Calculated properties

Calculations on substitutional Se (SeGe) in Ge (germanium) with r2SCAN with HSE06 band edges (remark: an unsure finite-size correction; spin-orbit coupling matters here, and is left out; this method missed its lab check) yield a donor level (+1/0) above E<sub>v</sub> of 0.52 eV and a donor level (+1/0) below E<sub>c</sub> of 0.24 eV. In the lab, Ge (Fd-3m) shows a defect level below the conduction band of 0.28 eV (for Se, 300 K, donor).
Calculations on Zn-site Li (LiZn) in ZnSe (zinc selenide) with DD-RSH-CAM (remark: this method missed its lab check) yield a transition level (+1/-1) above E<sub>v</sub> of 0.21 eV and a transition level (+1/-1) below E<sub>c</sub> of 2.87 eV.
Calculations on Sc-site Cu (CuSc) in cubic scandium oxide (Ia-3) (site 8a, first coordination shell 6 × O, average site–O distance 2.12 Å) with DFT-HSE06 (remark: less sure for a partly filled d or f shell; a charge may not be stable; the host's gap may be too narrow; this method missed its lab check) yield a donor level (+1/0) above E<sub>v</sub> of 0.36 eV and a donor level (+1/0) below E<sub>c</sub> of 5.35 eV.
Calculations on Pt on Ga's site in InGaZnO4 (P2/m) (with its cations ordered, in its lowest form at each charge) with DFT-HSE06 (remark: not checked against measurements) yield a donor level (+1/0) above E<sub>v</sub> of 1.35 eV, a pressure dependence of the (+1/0) level above E<sub>V</sub>, d(E<sub>T</sub> − E<sub>V</sub>)/dP of -8 meV/GPa and a pressure dependence of the (+1/0) level depth below E<sub>C</sub>, d(E<sub>C</sub> − E<sub>T</sub>)/dP of 31 meV/GPa.
With DFT-HSE06, we obtain for a N interstitial defect (N<sub>i</sub>) in monoclinic hafnium oxide (P2<sub>1</sub>/c) (net magnetization 0 μB (q = +1), 1 μB (q = 0), metastable geometry for q = +1) a donor level (+1/0) above E<sub>v</sub> of 2.42 eV and a donor level (+1/0) below E<sub>c</sub> of 3.30 eV.
With DFT-HSE06, we obtain for O-site Si (SiO) in A-lanthanum oxide (2d site, 4 La + 3 O neighbours, mean distance 2.60 Å) (remark: r2SCAN misplaces the host's 4f levels; the host's gap may be too narrow) a transition level (+4/0) above E<sub>v</sub> of 3.76 eV, a transition level (+4/0) below E<sub>c</sub> of 1.51 eV, a transition level (0/-2) above E<sub>v</sub> of 3.96 eV and a transition level (0/-2) below E<sub>c</sub> of 1.32 eV.
With G0W0@r2SCAN + r2SCAN relaxation energies, we obtain for Ga-site C (CGa) in GaAs (gallium arsenide) (remark: spin-orbit coupling matters here, and is left out; not converged with the cell's size; not checked against measurements) a donor level (+1/0) above E<sub>v</sub> of 1.07 eV and an acceptor level (0/-1) above E<sub>v</sub> of 1.42 eV. When GaAs (F-43m) is measured, the defect level below the conduction band is 0.006 eV (for C, donor, Ga site) and the defect level above the valence band is 0.026 eV (for C, shallow acceptor).
With DD-RSH-CAM, we obtain for Er on Ge's site in GeSi3 (P-4m2) (an ordered alloy) (remark: may be too deep; a charge may not be stable; this method missed its lab check; 4f levels left out) an acceptor level (0/-1) above E<sub>v</sub> of 0.30 eV and an acceptor level (0/-1) below E<sub>c</sub> of 0.60 eV.
With DFT-r2SCAN, we obtain for the Ga–Ga complex (GaSi–GaSi) in Si (silicon) (lowest-energy structure taken separately for each charge) an acceptor level (0/-1) above E<sub>v</sub> of 0.28 eV, a pressure dependence of the (0/-1) level above E<sub>V</sub>, d(E<sub>T</sub> − E<sub>V</sub>)/dP of -11 meV/GPa and a pressure dependence of the (0/-1) level depth below E<sub>C</sub>, d(E<sub>C</sub> − E<sub>T</sub>)/dP of -7 meV/GPa.
Calculations on interstitial H in ScAl7N8 (Cm) (an ordered alloy) with DD-RSH-CAM (remark: a lower state may be missing; this method missed its lab check) yield a transition level (+1/-1) above E<sub>v</sub> of 3.89 eV and a transition level (+1/-1) below E<sub>c</sub> of 2.12 eV.
Calculations on a Mo interstitial defect (Mo<sub>i</sub>) in alpha-beryllium oxide with DFT-HSE06 (remark: a lower state may be missing; less sure for a partly filled d or f shell; an unsure finite-size correction; the carriers may be the host's own; a charge may not be stable; the host's gap may be too narrow; the guest may have taken a host atom's site; this method missed its lab check) yield a transition level (+5/+4) above E<sub>v</sub> of 0.48 eV and a transition level (+5/+4) below E<sub>c</sub> of 9.09 eV.
With rev-vdW-DF2, we obtain for free-standing h-BN monolayer with an Co adatom (remark: such values missed their lab check) a donor level (+1/0) above E<sub>v</sub> of 1.00 eV, a vacuum-aligned ε(+1/0) of -4.97 eV, an acceptor level (0/-1) above E<sub>v</sub> of 3.85 eV and a vacuum-aligned ε(0/-1) of -2.12 eV.
With DFT-HSE06, we obtain for Ta substituting for Mo in free-standing monolayer 2H-MoSe<sub>2</sub> (remark: such values missed their lab check) an acceptor level (0/-1) above E<sub>v</sub> of 0.57 eV, an acceptor level (0/-1) below E<sub>c</sub> of 1.41 eV and a vacuum-aligned ε(0/-1) of -5.16 eV.
With r2SCAN with HSE06 band edges, we obtain for Si-site Cr (CrSi) in α-silicon nitride (Wyckoff position 6c, coordinated by 4 N at an average distance of 1.74 Å) (remark: less sure for a partly filled d or f shell; the host's gap may be too narrow; this method missed its lab check) a donor level (+1/0) above E<sub>v</sub> of 0.90 eV, a donor level (+1/0) below E<sub>c</sub> of 5.24 eV, an acceptor level (0/-1) above E<sub>v</sub> of 3.38 eV and an acceptor level (0/-1) below E<sub>c</sub> of 2.75 eV.
With dielectric-dependent range-separated hybrid r2SCAN, we obtain for N on S's site beside N on S's site in the same plane in free-standing monolayer 2H-MoS2 (remark: such values missed their lab check) a double acceptor level (-1/-2) above E<sub>v</sub> of 2.49 eV, a double acceptor level (-1/-2) below E<sub>c</sub> of 0.26 eV and a vacuum-aligned ε(-1/-2) of -4.17 eV.
Calculations on Gd on C's site in 4H-SiC (P63mc) (on the 2a site with 4 Si neighbours at a mean 1.89 Å) with DD-RSH-CAM (remark: this method missed its lab check; 4f levels left out) yield a transition level (+1/-1) above E<sub>v</sub> of 2.66 eV and a transition level (+1/-1) below E<sub>c</sub> of 0.68 eV.
Calculations on the Be–vacancy complex (BeAl–VAl) in AlN (aluminum nitride) (net magnetization 1 μB (q = +1), 0 μB (q = 0), metastable geometry for q = +1) with HISS (remark: the same atoms are lower as another defect; may be a broken-symmetry spin state; the spin is unsure; this method missed its lab check) yield a donor level (+1/0) above E<sub>v</sub> of 1.05 eV and a donor level (+1/0) below E<sub>c</sub> of 5.57 eV.
Calculations on Co on W's site beside a vacancy of Se in free-standing monolayer 2H-WSe2 with DFT-HSE06 (remark: a charge is only barely stable; such values missed their lab check) yield a double acceptor level (-1/-2) above E<sub>v</sub> of 2.05 eV, a double acceptor level (-1/-2) below E<sub>c</sub> of 0.02 eV and a vacuum-aligned ε(-1/-2) of -3.42 eV.
With DD-RSH-CAM, we obtain for Ga-site Mn (MnGa) in CuAu-I GaAlAs<sub>2</sub> (alloy with ordered site occupancies) (remark: may be too deep; less sure for a partly filled d or f shell; this method missed its lab check) an acceptor level (0/-1) above E<sub>v</sub> of 0.31 eV and an acceptor level (0/-1) below E<sub>c</sub> of 1.73 eV.
Calculations on O-site B (BO) in corundum (alumina) with r2SCAN with HSE06 band edges (remark: the host's gap may be too narrow) yield an acceptor level (0/-1) above E<sub>v</sub> of 5.14 eV, an acceptor level (0/-1) below E<sub>c</sub> of 2.97 eV, a double acceptor level (-1/-2) above E<sub>v</sub> of 6.26 eV and a double acceptor level (-1/-2) below E<sub>c</sub> of 1.85 eV.
Calculations on F-site P (PF) in cubic CaF<sub>2</sub> (calcium fluoride) (Fm-3m) with r2SCAN with HSE06 band edges (remark: an unsure finite-size correction; the host's gap may be too narrow) yield a transition level (+4/+2) above E<sub>v</sub> of 3.77 eV and a transition level (+4/+2) below E<sub>c</sub> of 5.68 eV.
Calculations on Zn-site Nb (NbZn) in ZnO (zinc oxide) with DD-RSH-CAM (remark: less sure for a partly filled d or f shell; the host's gap may be too wide) yield a triple donor level (+3/+2) above E<sub>v</sub> of 3.13 eV and a triple donor level (+3/+2) below E<sub>c</sub> of 0.81 eV.
With DD-PBE0 on r2SCAN geometries, we obtain for a-SiO<sub>2</sub> with one OH per six Si and one extra Ru atom (average of the lowest-energy sites of the cells) (remark: not checked against measurements; the glass is a bond-switching model; this method may prefer other sites) a double donor level (+2/+1) above E<sub>v</sub> of 4.91 eV and a donor level (+1/0) above E<sub>v</sub> of 6.26 eV.
With DFT-HSE06, we obtain for S-site B (BS) in wurtzite cadmium sulfide (P6<sub>3</sub>mc) a transition level (+3/+1) above E<sub>v</sub> of 1.02 eV, a transition level (+3/+1) below E<sub>c</sub> of 1.20 eV, a transition level (+1/-1) above E<sub>v</sub> of 1.91 eV and a transition level (+1/-1) below E<sub>c</sub> of 0.32 eV.